When BaMgCrF7 (P2_1/c) is calculated with r²SCAN+U, the gap slope with pressure is 10.7 meV/GPa, the calculated gap slope with log volume is -0.68 eV, the calculated least direct gap slope with log volume is -0.63 eV, the log moment slope with log volume is 0.02 and the hydrostatic bulk modulus is 63.9 GPa.
When Rb2Co(SeO4)2·6H2O (P21/c) is calculated with r²SCAN+U, the gap slope with pressure is -62.4 meV/GPa, the calculated gap slope with log volume is 1.61 eV, the calculated least direct gap slope with log volume is 1.62 eV, the log moment slope with log volume is -0.01 and the hydrostatic bulk modulus is 25.9 GPa.
We ran r²SCAN+rVV10 on MgSb2F12 (C2) and found that its gap slope with pressure is -5.4 meV/GPa, its calculated gap slope with log volume is 0.15 eV, its calculated least direct gap slope with log volume is 0.40 eV and its hydrostatic bulk modulus is 28.0 GPa.
When PtSeO3 (P2_1/m) is calculated with r²SCAN+rVV10, the gap slope with pressure is -22.4 meV/GPa, the calculated gap slope with log volume is 0.54 eV, the calculated least direct gap slope with log volume is -0.37 eV and the hydrostatic bulk modulus is 24.0 GPa.
When BaPr2NiO5 (Immm) is calculated with r²SCAN+U (remark: 4f levels left out; 4f moments left out), the gap slope with pressure is -35.9 meV/GPa, the calculated gap slope with log volume is 4.58 eV, the calculated least direct gap slope with log volume is 4.51 eV, the log moment slope with log volume is 0.04 and the hydrostatic bulk modulus is 127 GPa.
We ran r2SCAN meta-GGA on RbBe2P3O10 (C2/c) and found that its gap slope with pressure is 58.3 meV/GPa, its calculated gap slope with log volume is -2.42 eV, its calculated least direct gap slope with log volume is -2.16 eV and its hydrostatic bulk modulus is 41.6 GPa.
When Mn2RhO6 (P-31m) is calculated with r²SCAN+U+rVV10, the gap slope with pressure is -18.0 meV/GPa, the calculated gap slope with log volume is 0.79 eV, the calculated least direct gap slope with log volume is 1.23 eV, the log moment slope with log volume is 0.14 and the hydrostatic bulk modulus is 44.0 GPa.
We ran r²SCAN+rVV10 on Ca6In2NS (Fm-3m) and found that its gap slope with pressure is -3.7 meV/GPa, its calculated gap slope with log volume is 0.17 eV, its calculated least direct gap slope with log volume is 0.17 eV, its log moment slope with log volume is 0.31 and its hydrostatic bulk modulus is 45.8 GPa.
When LaInMo2O8 (P-3m1) is calculated with r²SCAN+U, the gap slope with pressure is -306 meV/GPa, the calculated gap slope with log volume is 8.90 eV, the calculated least direct gap slope with log volume is 8.90 eV and the hydrostatic bulk modulus is 29.1 GPa.
When BaAlH5 (Pna2_1) is calculated with r2SCAN meta-GGA, the gap slope with pressure is -22.2 meV/GPa, the calculated gap slope with log volume is 0.88 eV, the calculated least direct gap slope with log volume is -0.18 eV and the hydrostatic bulk modulus is 39.6 GPa.
We ran r2SCAN meta-GGA on calcite LuBO3 (R-3c) and found that its gap slope with pressure is 40.6 meV/GPa, its calculated gap slope with log volume is -6.26 eV and its hydrostatic bulk modulus is 154 GPa.
We ran r²SCAN+rVV10 on Th(C2O4)2·4H2O (C2/c) and found that its gap slope with pressure is 12.2 meV/GPa, its calculated gap slope with log volume is -0.39 eV, its calculated least direct gap slope with log volume is -0.30 eV and its hydrostatic bulk modulus is 31.6 GPa.
When SrFe12O19 (P6_3/mmc) is calculated with r²SCAN+U, the gap slope with pressure is -19.7 meV/GPa, the calculated gap slope with log volume is 3.58 eV, the log moment slope with log volume is 0.10 and the hydrostatic bulk modulus is 182 GPa.
When Rb2PdSe2 (Immm) is calculated with r²SCAN+rVV10, the gap slope with pressure is 7.2 meV/GPa, the calculated gap slope with log volume is -0.23 eV, the calculated least direct gap slope with log volume is -0.91 eV and the hydrostatic bulk modulus is 31.8 GPa.
We ran r2SCAN meta-GGA on Zn6VO4(PO4)3 (P1) and found that its gap slope with pressure is -3.1 meV/GPa, its calculated gap slope with log volume is 0.10 eV, its calculated least direct gap slope with log volume is 0.15 eV and its hydrostatic bulk modulus is 33.2 GPa.
We ran r²SCAN+U on SrLaCoO4 (Cmcm) and found that its gap slope with pressure is -0.4 meV/GPa, its calculated gap slope with log volume is 0.07 eV, its calculated least direct gap slope with log volume is 0.04 eV and its hydrostatic bulk modulus is 162 GPa.
When Cs2SnF4 (Cmcm) is calculated with r2SCAN meta-GGA, the gap slope with pressure is -382 meV/GPa, the calculated gap slope with log volume is 4.35 eV, the calculated least direct gap slope with log volume is 4.03 eV and the hydrostatic bulk modulus is 11.4 GPa.
When CaMnSnO4 (Imma) is calculated with r²SCAN+U, the gap slope with pressure is -1.9 meV/GPa, the calculated gap slope with log volume is 0.25 eV, the calculated least direct gap slope with log volume is 0.25 eV, the log moment slope with log volume is 0.07 and the hydrostatic bulk modulus is 129 GPa.
We ran r2SCAN meta-GGA on Sr6SnO8 (Fm-3m) and found that its gap slope with pressure is 39.8 meV/GPa, its calculated gap slope with log volume is -3.68 eV, its calculated least direct gap slope with log volume is -3.41 eV and its hydrostatic bulk modulus is 92.4 GPa.
We ran r2SCAN meta-GGA on Ba2AuScO6 (Fm-3m) and found that its gap slope with pressure is 22.5 meV/GPa, its calculated gap slope with log volume is -3.40 eV, its calculated least direct gap slope with log volume is -3.40 eV and its hydrostatic bulk modulus is 151 GPa.
When Rb6Si10O23 (Amm2) is calculated with r2SCAN meta-GGA, the gap slope with pressure is 104 meV/GPa, the calculated gap slope with log volume is -4.14 eV, the calculated least direct gap slope with log volume is -4.32 eV and the hydrostatic bulk modulus is 40.0 GPa.
When TiSiTe6 (C2/m) is calculated with r²SCAN+rVV10, the gap slope with pressure is -87.0 meV/GPa, the calculated gap slope with log volume is 1.97 eV, the calculated least direct gap slope with log volume is 1.85 eV and the hydrostatic bulk modulus is 22.7 GPa.
We ran r²SCAN+rVV10 on C10H10Br4MnN2 (C2/c) and found that its gap slope with pressure is -8.0 meV/GPa, its calculated gap slope with log volume is 0.18 eV, its calculated least direct gap slope with log volume is 0.30 eV, its log moment slope with log volume is 0.04 and its hydrostatic bulk modulus is 21.9 GPa.
We ran r2SCAN meta-GGA on Rb2CuFe(CN)6 (I4/mmm) and found that its gap slope with pressure is 105 meV/GPa, its calculated gap slope with log volume is -4.69 eV, its calculated least direct gap slope with log volume is -4.45 eV, its log moment slope with log volume is 0.04 and its hydrostatic bulk modulus is 44.7 GPa.